Task: estimate the r2SCAN+rVV10 on rev-vdW-DF2 geometries result for an ordered monolayer of the phosphonic acid C6H7O3P (R-PO(OH)2 → RPO3H* + ½ H2, R = phenyl) on bare (111)-oriented gold surface (2-molecule cell, 3.92 molecules/nm²) (remark: this kind of calculation missed its lab check; such changes were mostly too negative; without the herringbone reconstruction).
Answer: Φ_coated − Φ_uncoated -1.05 eV

Q: What does BEEF-vdW on rev-vdW-DF2 geometries give for an ordered monolayer of the thiol C12H26S (R-SH → RS* + ½ H2, R = dodecyl) on bare (110)-oriented tungsten surface (1-molecule cell, 3.54 molecules/nm²) (remark: this kind of calculation missed its lab check; such changes were mostly too negative)?
A: The Φ_coated − Φ_uncoated is -1.67 eV.

Q: What does BEEF-vdW on rev-vdW-DF2 geometries give for an ordered monolayer of the sulfonic acid C12H26O3S (R-SO3H → RSO3* + H*, R = dodecyl, H* on a surface anion) on bare anatase TiO2(101) (3.45 molecules per nm², 2 per cell) (remark: this kind of calculation missed its lab check; such changes were mostly too negative)?
A: The ΔΦ (vacuum level shift, no band bending) is -0.46 eV.

Task: estimate the rev-vdW-DF2 result for an ordered monolayer of the amine C18H39N (R-NH2 → RNH2*, R = octadecyl) on bare Mo(110) (4.77 molecules per nm², 1 per cell) (remark: this kind of calculation missed its lab check; such changes were mostly too negative).
Answer: Φ_coated − Φ_uncoated -2.74 eV

Task: estimate the BEEF-vdW on rev-vdW-DF2 geometries result for an ordered monolayer of the amine C12H27N (R-NH2 → RNH2*, R = dodecyl) on bare monoclinic HfO2(-111) (2.29 molecules per nm², 1 per cell) (remark: this kind of calculation missed its lab check; such changes were mostly too negative).
Answer: ΔΦ (vacuum level shift, no band bending) -1.68 eV

Q: What does rev-vdW-DF2 give for an ordered monolayer of the phosphonic acid C12H24F3O3P (R-PO(OH)2 → RPO3H* + H*, R = 12,12,12-trifluorododecyl, H* on a surface anion) on bare α-Al2O3(0001) (2.56 molecules per nm², 1 per cell) (remark: this kind of calculation missed its lab check; such changes were mostly too negative; protons moved, so the layer isn't quite the equation's product; includes a rearrangement of the surface)?
A: The ΔΦ (vacuum level shift, no band bending) is 0.34 eV.

Task: estimate the r2SCAN+rVV10 on rev-vdW-DF2 geometries result for an ordered monolayer of the thiol C8H18S (R-SH → RS* + ½ H2, R = octyl) on bare (110)-oriented tantalum surface (2-molecule cell, 5.21 molecules/nm²) (remark: this kind of calculation missed its lab check; such changes were mostly too negative).
Answer: Φ_coated − Φ_uncoated -2.78 eV

Q: What does r2SCAN+rVV10 on rev-vdW-DF2 geometries give for an ordered monolayer of the phosphonic acid C4H11O3P (R-PO(OH)2 → RPO3H* + H*, R = butyl, H* on a surface anion) on uncoated Cu2O(111) substrate (1-molecule cell, 3.23 molecules/nm²) (remark: this kind of calculation missed its lab check; such changes were mostly too negative; a non-stoichiometric surface may be more stable; includes a rearrangement of the surface)?
A: The ΔΦ (vacuum level shift, no band bending) is -0.89 eV.

Q: What does rev-vdW-DF2 give for an ordered monolayer of the phosphonic acid C6H7O3P (R-PO(OH)2 → RPO3H* + ½ H2, R = phenyl) on bare (100)-oriented copper surface (2-molecule cell, 5.26 molecules/nm²) (remark: this kind of calculation missed its lab check; such changes were mostly too negative; a proton has passed between the heads, so the equation gives their average form)?
A: The Φ_coated − Φ_uncoated is -1.66 eV.

Q: What does rev-vdW-DF2 give for an ordered monolayer of the amine C18H39N (R-NH2 → RNH2*, R = octadecyl) on uncoated TiN(100) substrate (2-molecule cell, 3.2 molecules/nm²) (remark: this kind of calculation missed its lab check; such changes were mostly too negative)?
A: The Φ_coated − Φ_uncoated is -1.61 eV.

Q: What does BEEF-vdW on rev-vdW-DF2 geometries give for an ordered monolayer of the phosphonic acid C8H19O3P (R-PO(OH)2 → RPO3* + H2, R = octyl) on bare (0001)-oriented cobalt surface (1-molecule cell, 4.76 molecules/nm²) (remark: this kind of calculation missed its lab check; such changes were mostly too negative)?
A: The Φ_coated − Φ_uncoated is -1.59 eV.

Q: What does r2SCAN+rVV10 on rev-vdW-DF2 geometries give for an ordered monolayer of the sulfonic acid C12H26O3S (R-SO3H → RSO3* + ½ H2, R = dodecyl) on bare (0001)-oriented ruthenium surface (1-molecule cell, 3.97 molecules/nm²) (remark: this kind of calculation missed its lab check; such changes were mostly too negative)?
A: The Φ_coated − Φ_uncoated is -2.87 eV.

Q: What does r2SCAN+rVV10 on rev-vdW-DF2 geometries give for an ordered monolayer of the thiol C10H5F17S (R-SH → RS* + H*, R = 1H,1H,2H,2H-perfluorodecyl, H* on a surface anion) on clean monoclinic WO3(001) (2-molecule cell, 3.69 molecules/nm²) (remark: this kind of calculation missed its lab check; such changes were mostly too negative; protons moved, so the layer isn't quite the equation's product)?
A: The ΔΦ (vacuum level shift, no band bending) is -0.47 eV.

Task: estimate the optB88-vdW on rev-vdW-DF2 geometries result for an ordered monolayer of the carboxylic acid C13H26O2 (R-COOH → RCOO* + ½ H2, R = dodecyl) on bare (111)-oriented silver surface (2-molecule cell, 5.56 molecules/nm²) (remark: this kind of calculation missed its lab check; such changes were mostly too negative; noisy by about 0.05 eV).
Answer: Φ_coated − Φ_uncoated -0.28 eV

Q: What does optB88-vdW on rev-vdW-DF2 geometries give for an ordered monolayer of the alcohol C18H38O (R-OH → RO* + H*, R = octadecyl, H* on a surface anion) on clean monoclinic ZrO2(-111) (1-molecule cell, 2.25 molecules/nm²) (remark: this kind of calculation missed its lab check; such changes were mostly too negative)?
A: The ΔΦ (vacuum level shift, no band bending) is -0.54 eV.

Q: What does BEEF-vdW on rev-vdW-DF2 geometries give for an ordered monolayer of the silanetriol C2H8O3Si (O-H* + R-Si(OH)3 → O-Si(OH)2R* + H2O, R = ethyl) on α-quartz SiO2(0001) with 9.7 geminal silanols per nm² (3.25 molecules per nm², 2 per cell) (remark: this kind of calculation missed its lab check; such changes were mostly too negative; the silanes aren't cross-linked)?
A: The ΔΦ (vacuum level shift, no band bending) is -0.91 eV.

Q: What does optB88-vdW on rev-vdW-DF2 geometries give for an ordered monolayer of the alkene C14H28 (Si-H* + R-CH=CH2 → Si-CH2CH2R*, R = dodecyl) on Si(100)-(2×1):H with one H per dimer Si (2-molecule cell, 3.38 molecules/nm²) (remark: this kind of calculation missed its lab check; such changes were mostly too negative)?
A: The ΔΦ (vacuum level shift, no band bending) is -0.71 eV.

Q: What does optB88-vdW on rev-vdW-DF2 geometries give for an ordered monolayer of the phosphonic acid C12H27O3P (R-PO(OH)2 → RPO3H* + ½ H2, R = dodecyl) on bare (111)-oriented iridium surface (1-molecule cell, 5.24 molecules/nm²) (remark: this kind of calculation missed its lab check; such changes were mostly too negative; noisy by about 0.05 eV)?
A: The Φ_coated − Φ_uncoated is -2.74 eV.

Task: estimate the BEEF-vdW on rev-vdW-DF2 geometries result for an ordered monolayer of the aminosilane C22H49NSi (O-H* + R-SiMe2(NMe2) → O-SiMe2R* + HNMe2, R = octadecyl) on 4H-SiC(0001), with one OH on each top Si atom (1-molecule cell, 3.05 molecules/nm²) (remark: this kind of calculation missed its lab check; on the hexagonally stacked one of this polytype's two terraces; such changes were mostly too negative).
Answer: ΔΦ (vacuum level shift, no band bending) -0.42 eV